With r²SCAN, we obtain for NaLiCdTiO₄ (space group I-4, no. 82) a mean electron mass of 0.66 m_e. With GGA-PBEsol, we obtain for SrCaAuSb (space group F-43m) a mean electron mass of 0.13 m_e.